the dissociation of adsorbed SiH2I2 into adsorbed SiH2I and adsorbed I on the Si-terminated (111) surface of CoSi2 precovered with 6.3 I per nm² (simulation cell of 1.12 nm² in the surface plane) was studied in RPBE//rev-vdW-DF2 (remark: the layer has a lower arrangement that the search missed; a lower path may have been missed), where its transition-state energy relative to the gas-phase reactant equals 2.33 eV. Within r2SCAN + T-matrix and Boltzmann transport, Nb on In's site in zinc-blende InAs [F-43m] (charge +1, 1 unpaired electron, no free-carrier scattering, 1e20 defects/cm³) (remark: this method missed its lab check on dopants that give free carriers; the defect's scattering is probably a little low; leaves out scattering by the defect's spin or reorientation; the host's gap nearly or wholly closes in this functional; sensitive to a small gap between the defect's levels) is found to have a κ_L (300 K, defect IFC perturbation only) of 15.2 W/(m K).